DFT results

## tetragonal Au2Pt (space group I4/mmm), Pt_Au⁰, Pt-rich limit, 27-atom supercell
r2SCAN results
ΔE_f: 0.11 eV

## trigonal AsGa2InN2 (space group P3m1), In_As⁰, 24-atom simulation cell, with respect to the elemental phases
HSE06 results
remark: doubtful: it includes the strain energy of another functional's geometry
ΔE_f: 1.78 eV

## rhombohedral Br6MnNa2Pb (space group R3), V_Na⁰ (site 2 of 2), 30-atom simulation cell, with respect to the elemental phases
r2SCAN results
ΔE_f: 3.90 eV

## cubic AsPdRu (space group F-43m), As_i⁰, 48-atom simulation cell, with respect to the elemental phases
HSE06 results
remark: doubtful: it includes the strain energy of another functional's geometry
ΔE_f: 0.62 eV

## trigonal Ag5Au3In4 (space group P3m1), Ag_In⁰ (site 2 of 4), 48-atom simulation cell, with respect to the elemental phases
r2SCAN+D3(BJ)-ATM results
ΔE_f: -0.10 eV

## tetragonal Hg19Rb5 (space group I4/m), V_Rb⁰ (17-fold site), Rb-rich limit, 24-atom supercell
PBEsol results
ΔE_f: 1.63 eV

## monoclinic MnO8V3Zn2 (space group C2/m), Vac_O⁰ (site 3 of 3), 28-atom simulation cell, with respect to the elemental phases
PBEsol results
ΔE_f: 4.01 eV

## HfRhP (space group P31m), neutral Rh-on-P antisite (next to 3 Hf and 6 Rh), 27-atom cell, from the pure elements
r2SCAN results
ΔE_f: 2.01 eV

## tetragonal Al3Ni2Ta (space group P4/mmm), V_Ni⁰, 24-atom simulation cell, with respect to the elemental phases
HSE06 results
remark: doubtful: it includes the strain energy of another functional's geometry
ΔE_f: 1.23 eV

## monoclinic B2Ba2O6Sr (space group C2/m), V_B⁰, 33-atom simulation cell, with respect to the elemental phases
HSE06 results
remark: doubtful: it includes the strain energy of another functional's geometry
ΔE_f: 11.31 eV

## tetragonal CuLiO4Sr2 (space group P4/mmm), Cu_Li⁰, 32-atom simulation cell, with respect to the elemental phases
PBEsol results
ΔE_f: 1.92 eV

## monoclinic barium carbonate, V_O⁰ (site 1 of 2), 40-atom simulation cell, with respect to the elemental phases
vdW-DF2 results
remark: doubtful: it includes the strain energy of another functional's geometry
ΔE_f: 4.49 eV

## tetragonal Ir3Mn (space group I4/mmm), V_Ir⁰ (site 2 of 2), Mn-rich limit, 32-atom supercell
r2SCAN results
ΔE_f: 1.68 eV

## tetragonal Ag6InSb (space group P4/mmm), In_i⁰, 32-atom simulation cell, with respect to the elemental phases
LDA results
remark: doubtful: it includes the strain energy of another functional's geometry
ΔE_f: 0.61 eV

## Cs2NaVI6 (space group P-3m1), neutral Ar interstitial, 30-atom cell, from the pure elements
PET-OMat-S (machine-learned potential) results
ΔE_f: 0.47 eV

## tetragonal BaLaO6Ti2 (space group P4/mmm), N_i⁰, 30-atom simulation cell, with respect to the elemental phases
SevenNet-l3i5 (machine-learned potential) results
ΔE_f: 2.41 eV

## tetragonal MoPt3 (space group P4/mmm), Pt_Mo⁰, Mo-rich limit, 36-atom supercell
OFR2 results
remark: doubtful: it includes the strain energy of another functional's geometry
ΔE_f: 1.04 eV

## tetragonal AgGa12Y3 (space group P4/mmm), V_Ga⁰ (site 1 of 5), 32-atom simulation cell, with respect to the elemental phases
SevenNet-l3i5 (machine-learned potential) results
ΔE_f: 0.63 eV

## rhombohedral Ca2RuZn3 (space group R-3m), H_i⁰, 24-atom simulation cell, with respect to the elemental phases
PBEsol results
ΔE_f: -0.34 eV

## orthorhombic GeMgYb (space group Pnma), V_Yb⁰, 24-atom simulation cell, with respect to the elemental phases
MACE-MPA-0 (machine-learned potential) results
ΔE_f: 2.67 eV

## TaSn2S2Se4 (space group P3m1), neutral Se vacancy (site 2 of 4), 36-atom cell, from the pure elements
r2SCAN+D3(BJ) results
ΔE_f: 1.70 eV

## rhombohedral ordered GaP0.875As0.125 (space group R3), V_Ga⁰ (site 4 of 4), 32-atom simulation cell, with respect to the elemental phases
r2SCAN results
ΔE_f: 3.11 eV

## trigonal C2N4Ta3W3 (space group P3m1), V_C⁰ (next to 6 W), 48-atom simulation cell, with respect to the elemental phases
HSE06 results
remark: doubtful: it includes the strain energy of another functional's geometry
ΔE_f: 2.22 eV

## tetragonal BaCe2S5Zn (space group I4/mcm), Ba_Ce⁰, 36-atom simulation cell, with respect to the elemental phases
MACE-MPA-0 (machine-learned potential) results
ΔE_f: 0.51 eV

## cubic CoNi7 (space group Fm-3m), V_Ni⁰ (next to 2 Co and 10 Ni), Ni-rich limit, 32-atom supercell
SevenNet-0 (machine-learned potential) results
ΔE_f: 1.31 eV

## tetragonal BaLi2SiTe4 (space group I-42m), Si_Li⁰, 32-atom simulation cell, with respect to the elemental phases
LDA results
remark: doubtful: it includes the strain energy of another functional's geometry
ΔE_f: 3.41 eV

## rhombohedral ordered MgSe0.5Te0.5 (space group R3m), V_Te⁰, 52-atom simulation cell, with respect to the elemental phases
HSE06 results
ΔE_f: 3.44 eV

## triclinic Ga3Nb10Sn3 (space group P1), H_i⁰, 32-atom simulation cell, with respect to the elemental phases
optB88-vdW results
remark: doubtful: it includes the strain energy of another functional's geometry
ΔE_f: -0.30 eV

## monoclinic MnS6Te2 (space group C2/m), Mn_Te⁰, 27-atom simulation cell, with respect to the elemental phases
PET-OMat-S (machine-learned potential) results
remark: doubtful: it includes the strain energy of another functional's geometry
ΔE_f: -1.79 eV

## tetragonal CuIn2Pd9 (space group P4/mmm), Cu_Pd⁰ (site 2 of 4), 24-atom simulation cell, with respect to the elemental phases
r2SCAN+D3(BJ)-ATM results
ΔE_f: 0.31 eV

## monoclinic Ag9Bi2Y (space group C2/m), Y_Ag⁰ (site 1 of 3), 36-atom simulation cell, with respect to the elemental phases
PET-OMAD-S (machine-learned potential) results
ΔE_f: -1.01 eV

## orthorhombic Al2Ga3In2Sb7 (space group Imm2), Al_Sb⁰ (site 5 of 7), 28-atom simulation cell, with respect to the elemental phases
rev-vdW-DF2 results
remark: doubtful: it includes the strain energy of another functional's geometry
ΔE_f: 1.23 eV